Simulation summary

Pr2FeCoSi6 [Amm2, no. 38], (010)-oriented surface, spin polarization neglected
functional: r²SCAN
vacuum work function: 4.08 eV

LaIr3B2 [P6/mmm, no. 191], (10-11)-oriented surface
functional: PET-MAD
adsorption energy of intact N2 from a machine-learned potential, with geometries optimized by the same potential: -1.01 eV
MLIP energy of adjacent coadsorbed N2 fragments (MLIP-relaxed structures): -1.72 eV